According to GGA-PBEsol, Ag3 Cu3 Sn2 (Pmm2, No. 25) (-1% (001) biaxial strain) (remark: doubtful: the k-mesh, or the interpolation on it, may be too coarse) has a DOS within ~0.2 eV of E_F of 0.271 states/eV per atom. According to GGA-PBEsol, Mn4AuZn3 (P4/mmm) (+1% uniaxial strain along [100], other dimensions held) has a DOS within ~0.2 eV of E_F of 0.614 states/eV per atom, a spin polarisation in the vicinity of the Fermi level of -34.88 % and a largest atomic spin magnetic moment of 3.801 Bohr magnetons. At the GGA-PBE level, gamma-CuTi-type TiAg shows a DOS within ~0.2 eV of E_F of 0.510 states/eV per atom. At the r²SCAN+rVV10 level, GeSiCSn (P3m1) (at 2 GPa) shows a DOS within ~0.2 eV of E_F of 0.167 states/eV per atom. According to GGA-PBE, Bi2 O6 Pt1 Sn1 (R-3, No. 148) has a DOS within ~0.2 eV of E_F of 0.283 states/eV per atom. According to LDA (VWN), S1 Se1 V1 (P-6m2, No. 187) (-1% (0001) biaxial strain) has a DOS within ~0.2 eV of E_F of 1.008 states/eV per atom and a largest atomic spin magnetic moment of 0.001 Bohr magnetons. At the GGA-PBEsol level, Al2 Co1 Ni2 Ti1 (Amm2, No. 38) (at 8 gigapascals) shows a DOS within ~0.2 eV of E_F of 0.623 states/eV per atom. At the LDA level, Sc1 Ta1 (P-3m1, No. 164) shows a DOS within ~0.2 eV of E_F of 1.279 states/eV per atom and a mean Fermi velocity ⟨v_F⟩ of 2.150 10⁵ m/s. According to GGA-PBEsol, Al3 Cu1 Pt4 (P3m1, No. 156) has a DOS within ~0.2 eV of E_F of 0.390 states/eV per atom. At the LDA level, SrLa (Pm-3m) shows a DOS within ~0.2 eV of E_F of 1.675 states/eV per atom, a mean Fermi velocity ⟨v_F⟩ of 2.706 10⁵ m/s and a relative total energy (Cmmm phase taken as zero) of 61.90 meV per atom. According to r²SCAN+SOC, WGeSi (I4mm) (at 12 GPa) has a DOS within ~0.2 eV of E_F of 0.085 states/eV per atom. At the GGA-PBE level, Co1 Pt1 Ru1 Si6 (Imm2, No. 44) ((100) biaxial strain, ε_∥ = +1%, ε_⊥ = 0) shows a DOS within ~0.2 eV of E_F of 0.386 states/eV per atom, a strain energy of 3.129 meV per atom and a mean in-plane stress σ_∥ (positive = tensile) of 3.421 GPa. According to GGA-PBEsol, a freestanding sheet of Nb1 S8 Ta3 has a DOS within ~0.2 eV of E_F of 0.717 states/eV per atom. At the GGA-PBE level, Ag1 Al2 Pt1 Ru2 (P4mm, No. 99) shows a DOS within ~0.2 eV of E_F of 0.481 states/eV per atom, a spin polarisation in the vicinity of the Fermi level of 11.18 % and a largest atomic spin magnetic moment of 1.423 Bohr magnetons. According to LDA, Mn1 Sb1 (P6₃/mmc, No. 194) has a DOS within ~0.2 eV of E_F of 1.016 states/eV per atom, a mean Fermi velocity ⟨v_F⟩ of 2.507 10⁵ m/s, a spin polarisation in the vicinity of the Fermi level of -40.24 % and a largest atomic spin magnetic moment of 2.563 Bohr magnetons. Experimentally, it has an ordered moment of 3.3 μB (NiAs type, powder, for Mn, 293 K, magnetic form factor extrapolated to zero scattering vector, neutron diffraction). According to LDA, MoCo3 (Pm-3m) (on the lattice of NbCo3) has a DOS within ~0.2 eV of E_F of 1.012 states/eV per atom, a mean Fermi velocity ⟨v_F⟩ of 2.206 10⁵ m/s and a largest atomic spin magnetic moment of 0.000 Bohr magnetons.